Calculated properties

compound & symmetry & system & method & computed lowest direct band-gap energy E_dir [eV] & experiment \\
\hline
cubic BeO & F-43m & (110) biaxial strain, ε = +2% & DD-RSH-CAM & 11.12 & unstrained BeO (P63mc): band gap = 10.5 eV (300 K, average over anisotropy) \\